DFT results

GGA-PBEsol gives diffusion of Al_i along the (112̄1) twin interface in TaN (WC type) (remark: not checked against measurements; some host atoms leave their sites in the lowest form) a defect segregation energy with respect to bulk TaN (negative = bound) of -5.91 eV.